amorphous HfO2 with 6.7 OH/nm², band of the Hf-O stretch of OH bonded to two Hf (one mode per cell) at the reacting site after the step O-H* + MoO2Cl2 → O-MoO2Cl* + HCl, A_cell = 1.2 nm²; DFT-PBEsol (remark: one small patch, and a learned potential made the glass; the product may have lower forms); mean length of the stretching bonds 2.116 Å
amorphous indium-gallium oxide (1:5 In:Ga), O atom (neighbours Ga at 1.83 Å (which has 4 O), Ga at 1.88 Å (4 O), Ga at 1.92 Å (4 O); 2.42 Å from the defect) at an O vacancy (charge +2; the missing O was bonded to 3 Ga; nearest metals Ga at 2.2 Å, Ga at 2.6 Å, Ga at 2.9 Å, Ga at 3.1 Å and Ga at 3.1 Å); LAK ΔSCF on r²SCAN geometries (remark: not checked against measurements; a learned potential made the glass; without the cell's charged background, about 0.2 eV higher per unit of positive charge); core-level O 1s binding-energy shift (relative to its element's mean in the defect-free film) 1.35 eV
bulk CaF2 (space group Fm-3m), etch reaction CaF2(s) + HI(g) → CaFI(g) + HF(g); RPBE//r²SCAN+rVV10 (remark: only r2SCAN+rVV10 has a lab check's verdict); overall reaction energy per atom removed 2.90 eV
amorphous indium-zinc oxide (1:5 In:Zn), Zn atom (bonded to 3 O; 2.57 Å from the defect) at interstitial H (charge -1; as a hydroxyl; nearest metals Zn at 2.5 Å, Zn at 2.5 Å, Zn at 2.5 Å, Zn at 2.6 Å and Zn at 3.1 Å); DFT (r2SCAN) (remark: not checked against measurements; a learned potential made the glass; it may ionize in a larger cell; metals trap two of the electrons, and in HSE06 such forms are almost never as stable as charge +1; without the cell's charged background, about 0.2 eV higher per unit of positive charge; with the core hole its sign may differ); initial-state Zn 1s binding-energy shift (relative to its element's mean in the defect-free film) 0.27 eV; initial-state Zn 1s binding-energy shift (relative to the same atom without the defect) -0.37 eV
the reaction CH4* → CH3* + H* on Mo/Si-terminated tetragonal MoSi2(110); optB88-vdW//rev-vdW-DF2 (remark: the same calculation in rev-vdW-DF2 missed its lab check); activation barrier from the adsorbed reactant 0.97 eV; energy of the transition state relative to the gas-phase reactant 0.72 eV
cubic AlRh (space group Pm-3m), interstitial S atom (S_i), S2 partial pressure of 1 bar, provided no compound precipitates; PBEsol on rescaled r²SCAN geometries (remark: not checked against measurements; the small cell strains the interstitial, raising its energy); log10 of the solubility in S atoms per host atom (100 °C) -65.6; log10 of the solubility in S atoms per host atom (400 °C) -38.4; log10 of the solubility in S atoms per host atom (800 °C) -25.7
gas-phase dissociation Hf(NHtBu)(OMe)3 → Hf(OMe)3 + NHtBu; r²SCAN-D4//ωB97X-D3(BJ) (remark: not checked against measurements); bond dissociation energy at 0 K 4.06 eV
rhombohedral AlLaO3 (space group R-3c), Hf on the Al site complexed with an O vacancy (HfAl–VO), most favourable atomic arrangement for each defect charge; hybrid DFT (HSE06) (remark: rough, as the host's stress is far from linear; not checked against measurements); relaxation volume (charge 0) 12.7 Å³
ceria (CeO2) (space group Fm-3m), interstitial Fe, in the growth that favours it most, with chemical potentials relative to the elements of 0 eV for Fe; r²SCAN with HSE06 band edges (remark: a lower state may be missing; not checked against measurements); formation energy with Fermi level at valence band top (charge +4) -5.23 eV; formation energy with Fermi level at valence band top (charge +3) -4.30 eV; formation energy with Fermi level at valence band top (charge +2) -2.89 eV; formation energy with Fermi level at valence band top (charge +1) -0.96 eV; formation energy with Fermi level in mid gap 0.74 eV
rupture of the Si–N bond of Si(OH)3-NHSi(OH)3 (a molecular model of silicon nitride) by the HF2⁻ anion together with the NH4⁺ cation in water, 3 more waters included explicitly, 1 mol dm⁻³ etchant with its components already associated, proceeds associatively; ωB97M-V/C-PCM//B3LYP-D4 (remark: this method missed its lab check; ωB97M-V's Si-N barriers are far below those from measured etch rates); Gibbs energy barrier at 25 °C (largest rise from the reactants or any minimum reached first) 57.5 kJ/mol; log10 of the Eyring rate per bond in s⁻¹ (25 °C, 1 mol/L of preassociated etchant) 2.7
initially clean GaN(10-10) with 1.0 nm⁻² of N replaced, each by 3 F, reaction N(surface) + 3/2 F2(g) → 3 F(surface) + 1/2 N2(g), A = 0.99 nm² per surface cell; r²SCAN+rVV10 (remark: not checked against measurements); mean reaction energy (from zero up to this coverage) -11.75 eV
pristine (0001) facet of Ru, ordered monolayer of the phosphonic acid C7H9O3P (R-PO(OH)2 → RPO3H* + ½ H2, R = benzyl); BEEF-vdW on rev-vdW-DF2 geometries (remark: this kind of calculation missed its lab check); packing density with the lowest energy per molecule (out of 3.17, 3.97 and 4.54) 3.17 molecules/nm²